Calculated properties

gas-phase dissociative electron attachment e⁻ + CoCp(py) → Co(py) + Cp⁻, py: pyridine; PBE0-D3(BJ)//ωB97X-D3(BJ) (remark: not checked against measurements); thermochemical threshold Eth(0 K): 1.80 eV
gas-phase dissociative ionization e⁻ + TeMePh → TePh + CH3⁺ + 2 e⁻; CCSD(T)//ωB97X-D3(BJ) (remark: not checked against measurements); thermochemical threshold Eth(0 K): 11.96 eV